Simulation summary

MS0 run on Ca3Pd2Au7 (space group No. 12) (remark: doubtful: it includes the strain energy of another functional's geometry) finished: heat of formation = -0.65 eV/atom
DFT-LDA run on LaY3O6 (space group No. 146), neutral V_Y center (site 3 of 3), 70-site supercell finished: total magnetic moment per cell = 3 Bohr magnetons, maximum local spin moment = 0.610 Bohr magnetons
MACE-MPA-0 (machine-learned potential) run on MgHgPb2S2Se2 (space group No. 10) finished: volume per atom = 25.3 A^3/atom
DFT (PBEsol) run on Sr2LaTe3, thin (11-20)-oriented layer, approx. thickness: 9 Å, orientation: {110} (parent cubic basis), substitution: Pb for outermost Sr finished: theoretical electronic band gap = 0.00 eV
DFT (r2SCAN) run on Nb2MoCo (110) surface (space group No. 225), film thickness 8.8 Å (remark: doubtful) finished: E_vac − EF = 4.44 eV
DFT (PBEsol) run on Ca2Mg2Cu, thin (11-20)-oriented layer, ~8 Å thick, indexed on the ordered crystal's axes, outermost Ca replaced by Ba finished: theoretical electronic band gap = 0.00 eV
HSEsol run on ZrFe10Si2 (space group No. 12) finished: density of electronic states g(E) within roughly 0.4 eV on either side of the Fermi level = 0.348 states/eV per atom, spin polarisation near the Fermi level = -23.61 %, maximum local spin moment = 3.005 Bohr magnetons
vdW-DF2 run on D022 NbAl3, Ru_Nb center, 1 out of 9 finished: substitution energy = 0.55 eV
PET-MAD-S 1.6 (machine-learned potential) run on MgPd7As2Te2 (space group No. 139), Cl_Te center, 1 out of 4 finished: substitution energy = -0.04 eV
r2SCAN+rVV10 run on Nb3B4 (space group C2/m), F substituting for B (9-fold site), 1 in 20 finished: substitution energy = 0.64 eV
r2SCAN+SOC run on Sn3Ge4Si5 (space group No. 6), P_Ge center (next to 2 Ge and 2 Si), 1 out of 8 (remark: doubtful: it includes the strain energy of another functional's geometry) finished: substitution energy = 0.54 eV
DFT (r2SCAN) run on RuPdAs (space group No. 216), neutral As_i center, supercell size: 48 atoms, reference: pure elements finished: energy of formation = 1.57 eV
TM run on Hf3Mo2Pd (010) surface (space group No. 65), film thickness 13.7 Å finished: E_vac − EF = 4.56 eV
DFT (PBEsol) run on BaPtGa (space group P4/nmm), (100) surface, 4.6 Å film (remark: doubtful) finished: density of electronic states g(E) within roughly 0.2 eV on either side of the Fermi level = 0.855 states/eV per atom
hybrid DFT (HSE06) run on Ag7Te3Se (space group Cm), neutral Te-on-Ag antisite (site 2 of 5), 33-atom cell, from the pure elements (remark: doubtful: it includes the strain energy of another functional's geometry) finished: energy of formation = 1.55 eV
N12 run on Co5Pt3Ni6 (space group P3m1), Al substituting for Ni (site 5 of 6), 4.17% Al finished: density of electronic states g(E) within roughly 0.4 eV on either side of the Fermi level = 1.340 states/eV per atom, spin polarisation near the Fermi level = -64.18 %, total magnetic moment per cell = 50.03 Bohr magnetons, maximum local spin moment = 1.768 Bohr magnetons